Simulation summary

Formula  Symmetry  System  Theory  Remark  Result
(100) IrZrP surface  Pnma  9.7 Å film  PBEsol  -  electronic DOS in a window of about ±0.2 eV centered on the Fermi energy 0.421 states/eV per atom
AlAu$_2$Ca$_2$  C2/c  -  r²SCAN  -  lattice constant a 10.37 angstrom; lattice constant b 5.848 angstrom; lattice constant c 7.904 angstrom; mass density 7.127 g/cm^3; mean nearest-neighbour distance 2.805 angstrom; β angle of the conventional unit cell 103.1 °
Pt2AgTe3  P-3m1  (0001) surface, 10.3 Å film  HSE06  doubtful  electron affinity 4.63 eV
(110) AgAuMg$_2$ surface  Fm$\bar{3}$m  11.5 Å film  TM  -  vacuum work function 4.11 eV
eta-Mn$_3$N$_2$  I4/mmm  substitutional As on the Mn site (As$_{Mn}$) (5-fold site), 1 in 24  PBEsol  -  electronic DOS in a window of about ±0.4 eV centered on the Fermi energy 0.634 states/eV per atom; spin polarization near the Fermi level -3.65 %; total magnetization of the cell 0.395 μB; maximum site-projected spin moment 2.714 μB
(11$\bar{2}$0) HgCaBr$_2$ surface  R$\bar{3}$m  18.7 Å film  MS-PBEl  doubtful: the cells may differ in a second way, such as a distortion that only some of them made, so their differences needn't come from the stated change  electron affinity 2.31 eV
(100) LaSeCl surface  Pnma  7.5 Å film  HSE06  -  ionization energy 6.19 eV
CaTi2O4-type Al$_2$MgO$_4$  -  substitutional S on the O site (S$_{O}$) (next to 4 Al), 4.17% S  HSE06  -  lattice constant a 2.829 angstrom; lattice constant b 9.345 angstrom; lattice constant c 9.396 angstrom; avg. dopant–NN distance (4 neighbors) 2.187 angstrom; ΔV/V (per-atom volumes) 4.532 %